Calculated properties

CW [P-6m2], argon trapped by the carbon vacancy; DFT-r2SCAN (remark: not checked against measurements; the small cell strains the interstitial, raising its energy); log10 of the vacancies per host atom needed to trap half of the Ar (100 °C) -106.0; log10 of the vacancies per host atom needed to trap half of the Ar (400 °C) -58.5; log10 of the vacancies per host atom needed to trap half of the Ar (800 °C) -36.4
AlIr [Pm-3m], argon trapped by the aluminum vacancy; DFT-r2SCAN (remark: not checked against measurements; the real crystal is probably full of vacancies, unlike this ideal one; the small cell strains the interstitial, raising its energy); log10 of the vacancies per host atom needed to trap half of the Ar (100 °C) -101.0; log10 of the vacancies per host atom needed to trap half of the Ar (400 °C) -55.7; log10 of the vacancies per host atom needed to trap half of the Ar (800 °C) -34.8